Computed values

Hg5Te4Se (R3m) by HSE06 with spin–orbit coupling => intrinsic S at T = 300 K (DOS scattering model) -72 μV/K, intrinsic S at T = 600 K (DOS scattering model) -102 μV/K, intrinsic S at T = 900 K (DOS scattering model) -94 μV/K
ZrV2O7 (zirconium vanadium oxide) (No. 205), holes by r2SCAN with spin–orbit coupling (remark: The holes are so heavy that they may hop rather than move in bands, which the calculation assumes) => Seebeck coefficient α for a doping density of 1e+18/cm³ at 600 K 809 μV/K, Seebeck coefficient α for a doping density of 1e+19/cm³ at 600 K 610 μV/K, Seebeck coefficient α for a doping density of 1e+20/cm³ at 600 K 412 μV/K, Seebeck coefficient α for a doping density of 1e+21/cm³ at 600 K 209 μV/K
TeO3 (R-3c) by DFT-r2SCAN => directionally averaged linear thermal expansion coefficient α_L at 1000 K 10.4 ×10⁻⁶ K⁻¹, directionally averaged linear thermal expansion coefficient α_L at 1300 K 10.5 ×10⁻⁶ K⁻¹
Mo1 O6 Sb1 Sr1 (No. 163), at T = 300 K by r2SCAN+U => third- to second-order force ratio F_3/F_2 in percent at classical thermal displacements 15, percentage share of four-phonon interactions in the scattering of heat-conducting phonons 4, percentage of κ_lat carried by phonon coherences 11
Sr2MnPdO6 (strontium manganese palladium oxide) (No. 148) by r2SCAN+U (remark: without LO-TO splitting) => highest optical phonon frequency at Γ 673 cm^-1
ordered Ba2SiTe2.5Se1.5 (No. 1) by DFT-r2SCAN (remark: signs depend on the cell's orientation) => SHG tensor component d12 2.42 pm/V, SHG tensor component d14 -1.18 pm/V, SHG tensor component d32 1.08 pm/V, SHG tensor component d31 -0.24 pm/V
SbTeSe (C2/m), electrons by r2SCAN with spin–orbit coupling (remark: The undoped crystal's own electrons and holes change the coefficient by 10 μV/K or more up to 10¹⁹ per cm³ at 300 K, up to 10²⁰ at 600 K and up to 10²⁰ at 900 K, and the second set's often at heavier doping and lower temperature too. Those values, of which some even have their sign reversed, hang on the overlap, and on giving electrons and holes the same relaxation time. r2SCAN can close a real gap. HSE06 gives these bands a gap of 0.21 eV) => Seebeck coefficient α for a doping density of 1e+18/cm³ at 600 K 2 μV/K, Seebeck coefficient α for a doping density of 1e+19/cm³ at 600 K -21 μV/K, Seebeck coefficient α for a doping density of 1e+20/cm³ at 600 K -112 μV/K, Seebeck coefficient α for a doping density of 1e+21/cm³ at 600 K -66 μV/K
BaTe2 (barium telluride) (No. 140) by r2SCAN with spin–orbit coupling (remark: The undoped crystal's own electrons and holes change the coefficient by 10 μV/K or more up to 10¹⁸ per cm³ at 600 K and up to 10¹⁹ at 900 K, and the second set's often at heavier doping and lower temperature too. Those values hang on the gap, and on giving electrons and holes the same relaxation time. r2SCAN usually makes a gap too narrow. HSE06 gives these bands a gap of 1.06 eV) => intrinsic S at T = 600 K (DOS scattering model) 495 μV/K, intrinsic S at T = 900 K (DOS scattering model) 347 μV/K
Cu1 Ge1 In1 S4 (No. 82), at T = 300 K by DFT-r2SCAN => phonon frequency below which 50% of the heat is carried 40 cm^-1, phonon frequency below which 90% of the heat is carried 65 cm^-1
Ca2NbN3 (calcium niobium nitride) (No. 15), holes by HSE06 with spin–orbit coupling => Seebeck coefficient α for a doping density of 1e+18/cm³ at 600 K 544 μV/K, Seebeck coefficient α for a doping density of 1e+19/cm³ at 600 K 347 μV/K, Seebeck coefficient α for a doping density of 1e+20/cm³ at 600 K 166 μV/K, Seebeck coefficient α for a doping density of 1e+21/cm³ at 600 K 48 μV/K
CaSnV2O8 (calcium tin vanadium oxide) (No. 12) by DFT-r2SCAN => band center of the strongest IR absorption 715 cm^-1, intensity of the strongest IR band 3246 km/mol, total intensity of the IR-active modes 10148 km/mol, ω_LO,max 1016 cm^-1
kröhnkite-type Na2Mn(SO4)2·2H2O by r2SCAN+U => specific heat at constant volume at 298 K 0.863 J g⁻¹ K⁻¹